Simulation summary

compound & symmetry & method & result & experiment \\
\hline
Ti3N2H & #71 & DFT (r2SCAN) & mass per unit volume 5.08 g/cm³; decomposition energy (negative if stable) 33 meV atom⁻¹; E_coh per atom 5.82 eV atom⁻¹; N(EF) 0.44 per eV per atom & - \\
BaGa2Se4 & Cccm & r2SCAN+rVV10 & mass per unit volume 4.91 g/cm³; decomposition energy (negative if stable) -29 meV atom⁻¹; E_coh per atom 4.00 eV atom⁻¹ & density 4.78 g/cm³ (SrAl2Se4 type, directly measured density) \\
Mg5CaSb2As2 & #164 & r2SCAN+rVV10 & mass per unit volume 3.77 g/cm³; decomposition energy (negative if stable) 32 meV atom⁻¹; E_coh per atom 3.10 eV atom⁻¹ & - \\
RuReB2 & #44 & DFT (r2SCAN) & mass per unit volume 12.42 g/cm³; decomposition energy (negative if stable) 65 meV atom⁻¹; E_coh per atom 6.80 eV atom⁻¹; N(EF) 0.34 per eV per atom & - \\